{"compound": "orthorhombic Ni2Rh", "space_group": "Cmcm", "method": "r2SCAN", "field gradient Vzz (Rh) [×10²¹ V/m²]": 1.29, "field gradient's asymmetry (Rh)": 0.07}
{"compound": "Pr3GeO5(PO4)", "space_group": "P21/c", "method": "r2SCAN", "field gradient Vzz (Ge) [×10²¹ V/m²]": -6.17, "field gradient's asymmetry (Ge)": 0.84, "quadrupole coupling size (Ge) [MHz]": 29.3, "highest NQR line (Ge) [MHz]": 4.58, "field gradient Vzz (P) [×10²¹ V/m²]": 1.51, "field gradient's asymmetry (P)": 0.12}
{"compound": "triclinic MgFeV(P2O7)2", "space_group": "P1", "method": "r²SCAN+U", "field gradient Vzz (Mg) [×10²¹ V/m²]": -1.84, "field gradient's asymmetry (Mg)": 0.83, "quadrupole coupling size (Mg) [MHz]": 8.87, "highest NQR line (Mg) [MHz]": 2.41, "field gradient Vzz (Fe) [×10²¹ V/m²]": -3.31, "field gradient's asymmetry (Fe)": 0.58}
{"compound": "RbMgAcBr6", "space_group": "P-31c", "method": "r²SCAN+rVV10", "field gradient Vzz (Rb) [×10²¹ V/m²]": -0.076, "field gradient's asymmetry (Rb)": 0.00, "quadrupole coupling size (Rb) [MHz]": 0.245, "highest NQR line (Rb) [MHz]": 0.123, "field gradient Vzz (Mg) [×10²¹ V/m²]": -0.151, "field gradient's asymmetry (Mg)": 0.00}
{"compound": "rhombohedral Mg3MnTa3N8", "space_group": "R-3m", "method": "r2SCAN", "field gradient Vzz (Mg) [×10²¹ V/m²]": -0.22, "field gradient's asymmetry (Mg)": 0.71, "quadrupole coupling size (Mg) [MHz]": 1.06, "highest NQR line (Mg) [MHz]": 0.295, "field gradient Vzz (Mn) [×10²¹ V/m²]": -2.99, "field gradient's asymmetry (Mn)": 0.00}
{"compound": "Nb2NiPd", "space_group": "P4/mmm", "method": "r2SCAN", "field gradient Vzz (Nb) [×10²¹ V/m²]": -2.15, "field gradient's asymmetry (Nb)": 0.12, "quadrupole coupling size (Nb) [MHz]": 16.6, "highest NQR line (Nb) [MHz]": 2.77, "field gradient Vzz (Ni) [×10²¹ V/m²]": -1.42, "field gradient's asymmetry (Ni)": 0.00}
{"compound": "Tutton salt Rb2Ni(SeO4)2·6H2O", "method": "r²SCAN+U", "field gradient Vzz (Rb) [×10²¹ V/m²]": 2.04, "field gradient's asymmetry (Rb)": 0.76, "quadrupole coupling size (Rb) [MHz]": 6.60, "highest NQR line (Rb) [MHz]": 3.60, "field gradient Vzz (Ni) [×10²¹ V/m²]": -2.91, "field gradient's asymmetry (Ni)": 0.23}
{"compound": "orthorhombic TiIrSi", "space_group": "Pnma", "method": "r2SCAN", "field gradient Vzz (Ti) [×10²¹ V/m²]": -1.79, "field gradient's asymmetry (Ti)": 0.40, "quadrupole coupling size (Ti) [MHz]": 10.7, "highest NQR line (Ti) [MHz]": 2.25, "field gradient Vzz (Si) [×10²¹ V/m²]": 1.42, "field gradient's asymmetry (Si)": 0.28}
{"compound": "monoclinic Ba2SrBiO6", "space_group": "P2_1/c", "method": "r2SCAN", "field gradient Vzz (Ba) [×10²¹ V/m²]": -6.16, "field gradient's asymmetry (Ba)": 0.08, "quadrupole coupling size (Ba) [MHz]": 35.2, "highest NQR line (Ba) [MHz]": 17.6, "field gradient Vzz (Sr) [×10²¹ V/m²]": 1.89, "field gradient's asymmetry (Sr)": 0.74}
{"compound": "orthorhombic ScGa4", "space_group": "Imma", "method": "r2SCAN", "field gradient Vzz (Sc) [×10²¹ V/m²]": -0.39, "field gradient's asymmetry (Sc)": 0.31, "quadrupole coupling size (Sc) [MHz]": 2.07, "highest NQR line (Sc) [MHz]": 0.439}
{"compound": "rhombohedral Hf2Cu2Zn15", "space_group": "R-3m", "method": "r2SCAN", "field gradient Vzz (Cu) [×10²¹ V/m²]": -2.24, "field gradient's asymmetry (Cu)": 0.00, "quadrupole coupling size (Cu) [MHz]": 11.9, "highest NQR line (Cu) [MHz]": 5.95}
{"compound": "cubic Cu3Fe4CmO12", "space_group": "Im-3", "method": "r²SCAN+U", "field gradient Vzz (Cm) [×10²¹ V/m²]": 0.00, "field gradient Vzz (O) [×10²¹ V/m²]": 8.21, "field gradient's asymmetry (O)": 0.99, "quadrupole coupling size (O) [MHz]": 5.08, "highest NQR line (O) [MHz]": 1.35}